Q: What does harmonic transition-state theory on RPBE//rev-vdW-DF2 give for the transfer of one fluorine atom from adsorbed Mo(NH₃)F₄ to the Mo/N-terminated β-Mo₂N(001) surface to leave adsorbed Mo(NH₃)F₃?
A: The log10 of the rate constant of the forward reaction in s⁻¹ at 200 °C is 1.9, the log10 of the rate constant of the forward reaction in s⁻¹ at 300 °C is 3.8, the log10 of the rate constant of the forward reaction in s⁻¹ at 400 °C is 5.1 and the common logarithm of the rate constant of the back reaction in s⁻¹ per site, at 300 °C and unit coverages is 4.9.

Task: estimate the r2SCAN+SOC result for Al₂Ca₃Ge₂ (Immm) (r2SCAN-relaxed structure, a < b < c).
Answer: ballistic conductance per unit area across the (001) plane 0.0611 ×10¹⁵ S/m², ballistic conductance per unit area across the (100) plane 0.261 ×10¹⁵ S/m², ballistic conductance per unit area across the (010) plane 0.215 ×10¹⁵ S/m², ballistic conductance per unit area across the (110) plane 0.253 ×10¹⁵ S/m², ballistic conductance per unit area across the (101) plane 0.255 ×10¹⁵ S/m² and ballistic conductance per unit area across the (011) plane 0.211 ×10¹⁵ S/m²

Q: What does optB88-vdW//rev-vdW-DF2 give for CCCHCH(O)O* on W(110) (remark: the same calculation in rev-vdW-DF2 missed its lab check)?
A: The formation energy referenced to gas-phase CH₄, H₂O and H₂ is 2.09 eV.

Task: estimate the PBE0-D3(BJ)//ωB97X-D3(BJ) result for the gas-phase dissociative ionization e⁻ + SiF3(OSiMe3) → SiF3⁺ + OSiMe3 + 2 e⁻ (remark: not checked against measurements).
Answer: thermochemical threshold at 0 K 15.25 eV